At the r2SCAN+D3(BJ) level, GaAu2Y3 [P4/mmm] shows a density of states within about 0.2 eV of the Fermi level of 0.514 states/eV per atom. At the DFT-r2SCAN level, GaAg3Sr [I4mm] shows a density of states within about 0.2 eV of the Fermi level of 0.449 states/eV per atom, a Drude plasma energy (mean over directions) of 4.631 eV, a Drude plasma energy (in the basal plane) of 5.036 eV, a Drude plasma energy (along c) of 3.689 eV, a resistivity times mean free path, ρλ (mean over directions) of 16.12 10⁻¹⁶ Ω m² and a resistivity times mean free path, ρλ (in the basal plane) of 13.55 10⁻¹⁶ Ω m². At the AM05 level, RuWNbTi [Pmmm] shows a density of states within about 0.2 eV of the Fermi level of 0.574 states/eV per atom and a mean Fermi velocity of 4.820 10⁵ m/s. According to SCAN, Zr4C5 [I4/m] (on the lattice of Ti4C5) has a density of states within about 0.2 eV of the Fermi level of 0.314 states/eV per atom.